Within GGA-PBEsol, AgCuAl (P3m1) (-1.2% uniaxial strain along [0001]) (remark: doubtful) is found to have a strain energy of 1.070 meV per atom.